- ZnBiF6 (R-3): DFT-PBEsol density of states within about 0.2 eV of the Fermi level 0.241 states/eV per atom